Computed values

PBEsol+DMFT gives CoNi5 [No. 189] a largest lasting moment of a d shell in the paramagnet of 1.263 μB, a largest instantaneous moment of a d shell of 1.752 μB and a mass enhancement of the quasiparticles of 2.458.
r2SCAN predicts that Rh2CoNiAl4 [No. 123] has an energy of formation of -0.88 eV/atom.
PBEsol predicts that GdWO4 [No. 65] has a density of 8.468 g/cm³, a mean distance to the nearest neighbour of 2.006 Å, a lattice constant a of 6.884 Å, a lattice constant b of 6.975 Å, a lattice constant c of 3.308 Å and a mean distance from the Gd site to its 6 nearest neighbours of 2.273 Å.
EAM (force field) predicts that Co3Cu8 [No. 12] has a lowest optical phonon at the zone centre (negative if imaginary) of 82.01 cm⁻¹.